Simulation summary

hydrolysis of the Si–O bond in the SiO₂ cluster model Si(OH)₃-OSi(OH)₃ by H2O in aqueous solution (model with 6 extra explicit waters, reacting associatively in pure water) was studied in ωB97M-V/C-PCM//B3LYP-D4 (remark: this method missed its lab check), where its G(reactant complex) − G(separated reactants) at 25 °C equals -14.2 kJ/mol, its Gibbs energy change from the separated reactants to the first intermediate (adduct) at 25 °C equals 41.5 kJ/mol, its relative free energy at 25 °C of the adduct formed as the second intermediate, with the sum of the isolated reactants set to zero equals 71.6 kJ/mol, its relative Gibbs energy of intermediate 3 (adduct, 25 °C, separated reactants = 0) equals 57.6 kJ/mol and its relative free energy of the product complex (PC) at 25 °C, with the sum of the isolated reactants set to zero equals 15.8 kJ/mol.
Within r2SCAN-D4/SMD//B3LYP-D4, the aqueous cleavage of the Si-B bond of SiH2(OH)-BH3⁻ (a cluster model of boron-doped silicon) by F⁻ with NH4⁺ (direct mechanism with no adduct intermediate, 3 additional explicit waters, preformed etchant complex at 1 mol/L) (remark: this method missed its lab check) is found to have a G(reactant complex) − G(separated reactants) at 25 °C of 18.2 kJ/mol, a free energy of transition state TS1 above the separated reactants, transfer of 2 H, 25 °C of 108.4 kJ/mol, a relative Gibbs free energy of Int1 (bond unbroken, 25 °C, separated reactants = 0) of 52.4 kJ/mol, a relative Gibbs energy of TS2 (2 H transfers, 25 °C, separated reactants = 0) of 54.0 kJ/mol, a ΔG_rel of the 2nd intermediate vs. free reactants (uncleaved bond), 25 °C of 42.4 kJ/mol and a Gibbs energy of the third transition state relative to the separated reactants (Si-F forms and Si-B breaks, 25 °C) of 52.2 kJ/mol.